DFT results

Formula  Case  Method  ²⁷Al quadrupolar coupling constant [MHz]  net spin within the atom's Voronoi cell [electrons]
wurtzite aluminium nitride  vanadium on the Al site, charge -1, spin 3/2, about C1 symmetry, nucleus: Al with 4 N at 1.84 to 1.90 Å, 3.13 Å from the atom with the most spin  PBEsol on HSE06 geometries  -3.65  0.011